First-principles data

Cl adatom on the Se side of free-standing monolayer Janus 2H-WSSe by HSE06 hybrid DFT (remark: not checked against measurements) -> binding energy of the free neutral atom to the sheet (positive if bound) 0.64 eV